## GeSiO₄ [P2₁/c], (0 1 0) surface plane, 8.6 Å film
HSE06@PBE results
electron affinity: 5.00 eV

## 4H-SnS2 [P63mc], sheet, 3 layers
RPBE+D3 results
electron affinity: 5.17 eV
experiment: SnS2 (P-3m1): electron affinity = 4.16 eV (single crystal, 300 K, slight surface contamination, possible band bending, XPS and IPES)

## In₂PAs [R3m], (112̄0) surface plane, 10.6 Å film
DFT-r2SCAN results
electron affinity: 4.05 eV

## CaCN2 [R-3m], (11-20) surface, 9.3 Å film
DFT (LDA) results
electron affinity: 1.90 eV

## In2TeS [Pmn21], (100) surface, 4.2 Å film
DFT-PBEsol results
electron affinity: 4.39 eV

## MgSn3O4 [Amm2], sheet, 2 layers
LAK results
remark: doubtful
electron affinity: 3.46 eV

## SnSiO₄ [I4₁/amd], (1 1 0) surface plane, 4.6 Å film
PBE+D3(BJ) results
electron affinity: 6.14 eV

## epsilon-gallium telluride [P6̄m2], free-standing 2D crystal, 2 layers
DFT (LDA) results
remark: doubtful
electron affinity: 4.15 eV

## chalcopyrite cadmium tin arsenide, (1 1 0) surface plane, 8.7 Å film
DFT-r2SCAN results
electron affinity: 4.30 eV
experiment: CdSnAs2 (I-42d): electron affinity = 4.9 eV

## Sn₃SSe₅ [Cm], free-standing 2D crystal, 2 layers
DFT (LDA) results
remark: doubtful
electron affinity: 5.50 eV

## 3R-tungsten disulfide, free-standing 2D crystal, 3 layers
DFT-PBE results
remark: doubtful
electron affinity: 3.89 eV

## CdZnSe2 [P3m1], (11-20) surface, 12.4 Å film
DFT-PBEsol results
electron affinity: 4.25 eV